Compound & Space group & Case & Functional & Remark & Result \\
\hline
a Si vacancy near the interface of SiO2 on the polar faces of 4H-SiC & - & 0.7 Å into the 4H-SiC from interface 1, the Si face, (0001), of 4H-SiC against SiO2, at a site bonded to 3 C + 1 O & HSE06 & one site in one model; this method missed its lab check & isotropic C-13 hyperfine coupling of the atom with the most spin at charge state -3 139.1 MHz \\
4H-silicon carbide & - & S on the C site, h configuration on the C sublattice, M(q = +2) = 0 μ_B, M(q = +1) = 1 μ_B & r2SCAN & - & ΔQ (+2/+1) 1.26 amu^½ Å; largest atom displacement on changing charge state, +2/+1 0.20 Å \\
polar Pca2₁ HfO2 containing Ba on 3.12% of cation sites together with compensating O-site vacancies on 1.56% of O sites & - & (111) film, +1% biaxial strain, Hf31BaO63 SQS cell, homogeneous polarization switching via Pbcm with O crossing the cation planes & r2SCAN+rVV10 & - & mean anion displacement relative to the cations 0.693 Å; effective anion charge averaged over the switching path -2.05 e \\
appearance of Cl⁺ from gaseous IrO2Cl under electron impact (co-products: IrO2 + 2 e⁻) & - & - & r2SCAN-D4//ωB97X-D3(BJ) & not checked against measurements & thermochemical threshold at 0 K 16.80 eV \\
breakup of free CHF2OCH3⁻ (a cluster of weakly interacting fragments) into the CHF2O⁻ anion and neutral CH3 & - & parent molecule: difluoromethyl methyl ether & ωB97M-V//ωB97X-D3(BJ) & not checked against measurements; the ion is at best metastable & dissociation energy (T = 0 K) 0.15 eV \\
the reaction MoOBr4* → MoBr4* + O* on Si-terminated hexagonal MoSi2(10-11) & - & - & RPBE//rev-vdW-DF2 & the surface itself rearranges; only an estimate, as no saddle converged; further bonds break past the saddle & forward activation barrier from the adsorbed reactant 0.37 eV \\
Zr(NEtMe)4 adsorbed on Si(111), with one CH3 on each top Si atom & - & molecularly adsorbed at 0.65 per nm² & ωB97M-V//r2SCAN+rVV10 & not checked against measurements & adsorption energy E_ads (negative = exothermic) -0.76 eV \\
amorphous Ga2O3 & - & Ga atom (bonded to 4 O; 3.53 Å from the defect) at an O vacancy (charge +2; the missing O was bonded to 3 Ga; nearest metals Ga at 1.7 Å, Ga at 2.0 Å, Ga at 2.0 Å, Ga at 3.0 Å and Ga at 3.5 Å) & r2SCAN & not checked against measurements; a learned potential made the glass; includes a lasting rearrangement of the glass; without the cell's charged background, about 0.2 eV higher per unit of positive charge; with the core hole its sign may differ & ΔE_B(Ga 1s, initial state) with respect to the pristine-film Ga average 0.71 eV; Ga 1s binding energy shift without final-state effects, relative to the same atom in the absence of the defect 0.05 eV \\
amorphous Ga-Zn oxide (Ga:Zn = 2:1) & - & H atom (neighbours Ga at 1.58 Å (which has 3 O), Zn at 1.92 Å (3 O); nearest O at 2.53 and 2.62 Å) at an O vacancy holding one H (charge 0; as H on metal; the missing O was bonded to 2 Ga and 1 Zn; nearest metals Ga at 1.9 Å, Ga at 2.0 Å, Zn at 2.1 Å, Ga at 2.6 Å and Zn at 3.1 Å) & LAK on r2SCAN geometries & not checked against measurements; a learned potential made the glass; this form is never the stable one in HSE06 & one-third of the trace of the ¹H hyperfine tensor 5.7 MHz; ¹H hyperfine coupling tensor principal component (smallest in magnitude) 4.7 MHz; ¹H A-tensor principal value (middle by absolute value) 4.9 MHz; principal hyperfine parameter A_ii of ¹H (largest in magnitude) 7.5 MHz \\
zinc sulfide & F-43m & vacancy Frank partial, b = 1/3⟨111⟩, line direction ⟨110⟩, stacking fault on (111), lowest-energy core structure found, dislocation dipole array with core separation 19 Å & r2SCAN & not checked against measurements & shortest Zn–S bond at the S dislocation core 2.27 Å; largest Zn–S bond distance at the S core 2.47 Å; S-S bond length at the S core 2.07 Å \\
diamond (carbon) & - & substitutional Fe, N↑ − N↓ equivalent to 0 μB at q = 0 and 1 μB at q = -1 & HSE06 & - & ΔQ (0/-1) 0.86 amu^½ Å; largest atom displacement on changing charge state, 0/-1 0.11 Å \\
a single Cu adatom on one layer of pseudomorphic Cu on Ir(111) & - & - & transition-state theory on PBEsol with r2SCAN+rVV10's prefactor & not checked against measurements; the added element's arrangement is assumed; only a scale, as the barrier is under 3 kT & rate constant k_hop(250 °C) per path, easiest direction 2.1e+11 s⁻¹; rate constant k_hop(400 °C) per path, easiest direction 3.6e+11 s⁻¹ \\
SiO2 (amorphous, densified) & - & one HF molecule & transition-state theory on r2SCAN on r2SCAN+rVV10 geometries & not checked against measurements; the glass is a bond-switching model; uncertain by an order of magnitude or more; a real film may be far more permeable; in some cells a lower path may be missing & base-10 logarithm of the dilute-gas permeability P in mol/(m s Pa) at 200 °C, median across 5 cells -23.7; base-10 logarithm of the dilute-gas permeability P in mol/(m s Pa) at 400 °C, median across 5 cells -21.2; base-10 logarithm of the dilute-gas permeability P in mol/(m s Pa) at 900 °C, median across 5 cells -18.6 \\
e + CH2ClBr → Cl + CH2Br+ + 2e (dissociative ionization, gas phase) & - & - & PBE0-D3(BJ)//ωB97X-D3(BJ) & - & thermochemical threshold at 0 K 12.05 eV \\
gas-phase dissociation ZnMe(hfac) → Zn(hfac) + CH3 & - & hfac: hexafluoroacetylacetonato & B2GP-PLYP-D3(BJ)//ωB97X-D3(BJ) & not checked against measurements & dissociation energy at 0 K 3.09 eV \\
5-layer stack of WSe2 in AbA BaB AcA CaC AcA stacking & - & stacking sequence read from the bottom up, capital letters denote anions & LDA & not checked against measurements & vdW gap d_vdW between layers 1 and 2 from the bottom (atomic plane to atomic plane) 3.067 Å; vdW gap d_vdW between layers 2 and 3 from the bottom (atomic plane to atomic plane) 3.091 Å; vdW gap d_vdW between layers 3 and 4 from the bottom (atomic plane to atomic plane) 3.073 Å; vdW gap d_vdW between layers 4 and 5 from the bottom (atomic plane to atomic plane) 3.067 Å \\
B at the Σ7 (321)[-111] symmetric tilt grain boundary in bcc W & - & most stable site, one solute atom per 0.94 nm² & r2SCAN & - & distance from the B solute to the nearest W atom 2.15 Å; net Bader charge of the B solute -1.07 e; Voronoi polyhedral volume of the B solute atom 12.1 Å^3 \\
low-density a-InGaZnO4 (ρ = 5.53 g/cm³) & - & O atom (bonded to 2 In and 2 Zn at 1.92 to 2.30 Å), quenched structure 8, no defects & LAK on r2SCAN geometries & such values missed their lab check; a learned potential made the glass & ¹⁷O C_Q 2.25 MHz \\
Mg2Cu3Si & P63/mmc & r2SCAN-relaxed structure & HSE06 & - & ballistic-limit conductance per cross-sectional area, current crossing the (0001) plane 0.635 ×10¹⁵ S/m²; ballistic-limit conductance per cross-sectional area, current crossing the (10-10) plane 0.386 ×10¹⁵ S/m²; ballistic-limit conductance per cross-sectional area, current crossing the (11-20) plane 0.399 ×10¹⁵ S/m²; ballistic-limit conductance per cross-sectional area, current crossing the (10-11) plane 0.474 ×10¹⁵ S/m² \\
a free-standing (001) film of 6 cation layers cut from tetragonal (P42/nmc) Hf0.5Zr0.5O2 & - & indexed on a 3.6 × 3.6 × 5.2 Å cell, Hf and Zr in alternate planes, with 1 H2O taken up on each face per 26 Å² cell & r2SCAN+rVV10 & not checked against measurements & energy of the parent bulk crystal relative to the bulk monoclinic (P21/c) phase 94.5 meV per cation \\
perovskite SrTiO3 with 1 La for Sr and 1 Al for Ti in 4 formula units & - & lowest arrangement found, (001) film at +3% biaxial strain, space group P1, pseudocubic axes a ≤ b, single domain at 0 K and fixed strain & LDA & the same calculation in r2SCAN+rVV10 missed its lab check; for one orientation of the dopants; the cell is polar, so this may be a frozen ferroelectric's response; omits the quantum motion that keeps real SrTiO3 non-polar & directionally averaged static relative permittivity ε_r 83.0; out-of-plane static dielectric constant 43.6; total (electronic + ionic) dielectric constant along a 90.1; static dielectric tensor component ε_bb 115; zero-frequency relative permittivity for E ∥ c 43.6 \\
a-TiO2 slab with 4.1 surface OH per nm² & - & reaction O-H* + MoCl5 → O-MoCl4* + HCl at a full inhibitor layer of trimethoxy(propyl)silane (bound by Si(nPr)(OMe)3 + H* → SiC5H13O2* + CH4O; 2.0 per nm²), less one molecule per cell,, cell footprint 1.46 nm², gas pressure set to 10 Pa & transition-state theory on r2SCAN+rVV10 & not checked against measurements; one patch of a glass that a learned potential made; with estimated vibrations & log10 of the site-normalized net reaction rate in s⁻¹ at 250 °C, with competing channels neglected 2.3; log10 of the site-normalized net reaction rate in s⁻¹ at 400 °C, with competing channels neglected 2.0; log10 of the site-normalized net reaction rate in s⁻¹ at 550 °C, with competing channels neglected 1.5 \\
Ca and Ti co-doped wurtzite Al0.67Sc0.33N (2.08% and 2.08% of cation sites, respectively) & - & zero stress, one Al30Sc16TiCaN48 special quasirandom structure (SQS) & PBEsol & the same calculation in r2SCAN+rVV10 missed its lab check & ε_∞ perpendicular to c 5.53; ε_∞ parallel to c 5.86 \\
a-SiO2 (1 OH per 6 Si, Si36O75H6 supercell) & - & reaction Si-OH + HCl → Si-Cl + H2O of one molecule with one Si-OH bond, cleavage of one 1.61 Å bond chosen for a low-lying transition state, between an attacked Si bonded to 4 O and a leaving O bonded to 1 H and 1 Si with a bond angle of 125° & transition-state theory on r2SCAN+rVV10 & not checked against measurements; the glass is a bond-switching model; the highest of 2 saddles; no tunnelling or back reaction & lg A at 900 °C (prefactor A in s⁻¹, incl. ZPVE contribution) 11.5 \\